Simulation summary

wurtzite GaN in P63mc, Ca on Ga's site next to Li on Ga's site, charge -2, spin 1/2, about Cs symmetry, nucleus: N with 3 Ga at 1.88 to 1.89 Å and 1 Li at 2.00 Å, 3.11 Å from the atom with the most spin, mean of 2 alike by HSE06 → ¹⁴N principal hyperfine coupling constant (smallest in magnitude) 1.25 MHz, principal component of A(¹⁴N) with the second-largest magnitude 1.29 MHz, A(¹⁴N) principal value (largest in magnitude) 4.79 MHz, core spin-polarisation contribution to the ¹⁴N Fermi contact term -1.00 MHz
aluminum nitride (AlN), Cr substituting for Al, charge +2, spin 1/2, about Cs symmetry, nucleus: N with 1 Cr at 1.80 Å and 3 Al at 1.97 to 1.99 Å, 1.8 Å from the atom with the most spin, mean of 2 alike by HSE06 → ¹⁴N principal hyperfine coupling constant (smallest in magnitude) 0.58 MHz, principal component of A(¹⁴N) with the second-largest magnitude -6.82 MHz, A(¹⁴N) principal value (largest in magnitude) -7.71 MHz, core spin-polarisation contribution to the ¹⁴N Fermi contact term 1.64 MHz